DFT results

According to DFT-LDA, a neutral missing C atom in trigonal ZnC in P-3m1, No. 164 (36-atom cell) (remark: doubtful) has a density of states within about 0.4 eV of the Fermi level of 0.212 states/eV per atom.